Simulation summary

We ran r²SCAN+rVV10 on W at the Ge position in ordered GeSe$_{0.25}$S$_{0.75}$ in P$\bar{1}$, No. 2 (atomically ordered alloy, substitution at the 2i Wyckoff site, 3 neighbouring S atoms, average site–S distance 2.44 Å) and found that its r$_{min}$(W–S), charge state q = -2 is 2.42 Å and its W dopant offset from the lattice site at q = -2 is 0.84 Å.

We ran DD-RSH-CAM on W at the Pb position in galena (PbS) in Fm$\bar{3}$m, No. 225 and found that its r$_{min}$(W–S), charge state q = +4 is 2.38 Å, its W dopant offset from the lattice site at q = +4 is 0.01 Å, its r$_{min}$(W–S), charge state q = +3 is 2.45 Å, its W dopant offset from the lattice site at q = +3 is 0.00 Å, its r$_{min}$(W–S), charge state q = +2 is 2.48 Å and its W dopant offset from the lattice site at q = +2 is 0.04 Å.

When W at the Zn position in ordered ZnSe$_{0.25}$S$_{0.75}$ in P$\bar{4}$3m, No. 215 (chemically ordered alloy) is calculated with r²SCAN, the r$_{min}$(W–S), charge state q = +2 is 2.33 Å, the W dopant offset from the lattice site at q = +2 is 0.01 Å, the r$_{min}$(W–S), charge state q = 0 is 2.36 Å and the W dopant offset from the lattice site at q = 0 is 0.01 Å.